First-principles data

When the Zr2PbC MAX phase (11-20) surface (6.7-Å-thick slab) is calculated with DFT-r2SCAN, the surface energy is 1.87 J/m2.

We ran PET-MAD-S 1.6 (machine-learned potential) on Mg3SnSTeSe2 (No. 8) and found that its transverse speed of sound in a polycrystal is 2.512 km/s and its elastic Debye temperature is 291.5 K.